chalcopyrite zinc silicon diphosphide | AM05 | formation energy: -0.32 eV atom⁻¹; vs lab value: formation enthalpy -123.9 kJ/mol